Calculated properties

According to r2SCAN, SrCaCo4Ga4 in #22 ((1,1) superlattice) has a mean distance from Ca to its 18 nearest neighbours of 3.310 Å.